| crystal | system | functional | remark | segregation energy from the film's middle (negative if favorable) [eV per Ti] |
|---|---|---|---|---|
| slab model of the monoclinic ZrO2 (111) surface (P21/c, free-standing, 6 cation layers) | bare, 1 Ti_Zr per 49 Å² cell, dopants in the second cation layer | r²SCAN on r²SCAN+rVV10 geometries | the same calculation in r2SCAN+rVV10 missed its lab check | -0.161 |